1. NiIr2 [P-3m1], on the lattice of RuIr2: DFT-r2SCAN density of electronic states g(E) within roughly 0.2 eV on either side of the Fermi level 1.001 states/eV per atom, Fermi velocity averaged over the Fermi surface 4.463 10⁵ m/s, spin polarization ratio near the Fermi energy -17.34 %, highest spin moment of any atom 0.831 Bohr magnetons, direction-averaged Drude plasma frequency 7.269 eV, Drude ħω_p (ab-plane component) 7.512 eV
2. YScAsTe [R3m]: vdW-DF-C09 density of electronic states g(E) within roughly 0.2 eV on either side of the Fermi level 0.531 states/eV per atom, Fermi velocity averaged over the Fermi surface 3.583 10⁵ m/s
3. Hf₂WPd [P4/mmm, No. 123], +4.5% uniaxial strain along [110]: rev-vdW-DF2 density of electronic states g(E) within roughly 0.2 eV on either side of the Fermi level 0.736 states/eV per atom, Fermi velocity averaged over the Fermi surface 4.018 10⁵ m/s, elastic strain energy 20.34 meV/atom, longitudinal stress in uniaxial tension (+) or compression (−) 7.550 GPa
4. NbPt₂Se₄Te₂ [C2/m, No. 12], on the lattice of VPt2Se4Te2: rev-vdW-DF2 density of electronic states g(E) within roughly 0.2 eV on either side of the Fermi level 0.816 states/eV per atom